First-principles data

compound	space group	case	theory	remark	result
InAlBP₃	P3m1	-	PET-OMAD-S (machine-learned potential)	-	shear modulus (Hill average) 31.71 GPa; Young's modulus (Hill average) 84.59 GPa; elastic constant C11 122.2 GPa; elastic constant C12 52.59 GPa; elastic constant C13 57.24 GPa; elastic constant C33 207.6 GPa
BiSbIn₂O₆	R3	-	DFT-LDA	-	computed band gap 2.66 eV
Zr4S7Se	-	Cl substituting for S (site 3 of 3) in a sheet, 1 in 21	GFN1-xTB (tight binding)	-	computed widest gap near the Fermi level 1.125 eV; computed gap between filled and empty levels 0.000 eV
YRu4Sn6	I-42m	-	MACE-MPA-0 (machine-learned potential)	-	formation energy -0.33 eV/atom
La₆Co₂N (lanthanum cobalt nitride)	C2/m	-	r2SCAN meta-GGA	-	shortest distance between two atoms 2.344 Å
intermetallic Ti₅NbZn₆(001)	Immm	11.9 Å thick film	DFT (PBEsol)	-	net magnetic moment 0.08 μB/atom
LiMgCl2Br	P21/m	(010) surface, 7.5 Å film	WC	-	ionization energy 7.57 eV
Mg₂Zn₃S₃Te₂(112̄0)	R3m	4.1 Å thick film	HSEsol	-	ionization energy 6.61 eV
HfTiCu3	P4/nmm	(100) surface, 6.3 Å film	DFT-LDA	-	density of states within about 0.2 eV of the Fermi level 0.903 states/eV per atom
cubic antiperovskite Ca₃SnO	-	Sb_Ca center, on 1 of 21 sublattice sites	r2SCAN meta-GGA	-	mean distance from the doped site to its 2 nearest neighbours 2.890 Å; change in volume per atom 2.164 %
KLaS₂ (potassium lanthanum sulfide)	R3̄m	(112̄0) slab, 12.7 Å thick film	DFT (PBEsol)	-	computed smallest direct gap 2.323 eV
intermetallic LaSc₂Ni(110)	P4/mmm	9.2 Å thick film	DFT (PBEsol)	-	density of states within about 0.2 eV of the Fermi level 1.137 states/eV per atom
InGa5P4As2	Cm	-	HSE06 hybrid DFT	-	computed band gap 1.70 eV
NiGa₂O₄ (nickel gallium oxide)	Imma	N_O center (next to 3 Ga and 1 Ni), on 1 of 16 sublattice sites	N12	not the ground state	net spin moment of the cell 7 μB; largest spin moment on one atom 1.500 μB
intermetallic Ti₂CrIr(110)	Fm3̄m	8.6 Å thick film	DFT-LDA	-	net magnetic moment 0.42 μB/atom
V4CuTe8	F-43m	-	r2SCAN meta-GGA	-	density of states within about 0.4 eV of the Fermi level 0.469 states/eV per atom; spin polarisation near the Fermi level 33.30 %; largest spin moment on one atom 1.879 μB
La2Ni4GeP3	P-4m2	Sb substituting for Ge, 1 in 4	DFT-LDA	-	density of states within about 0.4 eV of the Fermi level 0.541 states/eV per atom
Sn3Ge2Si3	P3m1	neutral Si vacancy (site 3 of 3), 32-atom cell, from the pure elements	PET-OMat-S (machine-learned potential)	-	formation energy -0.49 eV
SrAl2S4	Cccm	neutral Sr-on-Al antisite, 28-atom cell	HSE06 hybrid DFT	doubtful	net spin moment of the cell 0.000 μB; largest spin moment on one atom 0.000 μB
intermetallic Zr₆MnSnPb	P6̄	-	PET-OMat-S (machine-learned potential)	-	bulk modulus 98 GPa
CdHg₂ZnTe₄ (cadmium mercury zinc telluride)	P4̄m2	V_Te (q = 0) center (next to 2 Cd and 2 Hg), cell size N_atoms = 32	DFT (PBEsol)	-	computed widest gap near the Fermi level 0.516 eV; computed gap between filled and empty levels 0.516 eV
intermetallic V₂WFe	Fm3̄m	Vac_W (q = 0) center, cell size N_atoms = 32	r2SCAN meta-GGA	-	mean outward shift of the defect site's first shell of neighbours -0.094 Å; largest shift of a host atom 0.094 Å
anti-CdI2-type Ti₂O	-	Gd_Ti center, on 1 of 18 sublattice sites	DFT (PBEsol)	-	density of states within about 0.4 eV of the Fermi level 0.528 states/eV per atom; spin polarisation near the Fermi level -4.29 %; net spin moment of the cell 6.998 μB; largest spin moment on one atom 6.730 μB
intermetallic Ir₃Rh(111)	Pm3̄m	4.4 Å thick film	r2SCAN+SOC	doubtful	density of states within about 0.2 eV of the Fermi level 1.312 states/eV per atom